formula  space group  case  method  remark  surface energy γ [J/m²]
Cu<sub>2</sub>AsSe<sub>2</sub>S  Cmc2<sub>1</sub>  (010) surface plane, 7.3 Å slab  LDA  doubtful: it includes the strain energy of another functional's geometry  0.34
HfSc<sub>2</sub>Mg  P4/mmm  (110) surface plane, 6.8 Å slab  WC  doubtful: it includes the strain energy of another functional's geometry  1.43
TcUC<sub>2</sub>  Pnma  (001) surface plane, 16.4 Å slab  MS-PBEl  doubtful: it includes the strain energy of another functional's geometry  2.70
SnGe3Se3Te  R3m  (11-20) surface, 6.1 Å film  HSE06  -  0.30
Hf<sub>3</sub>Si<sub>2</sub>  P4/mbm  (101) surface plane, 4.8 Å slab  rev-vdW-DF2  doubtful: it includes the strain energy of another functional's geometry  2.60
Ba2AuSi  R3m  (11-20) surface, 8.9 Å film  HSE06  doubtful: it includes the strain energy of another functional's geometry  0.51
Zr5RhZn4  P4/mmm  (110) surface, 9.4 Å film  LDA  doubtful: it includes the strain energy of another functional's geometry  2.14
AgScTe<sub>2</sub>  P-42<sub>1</sub>m  (001) surface plane, 18.2 Å slab  LDA  doubtful: it includes the strain energy of another functional's geometry  0.43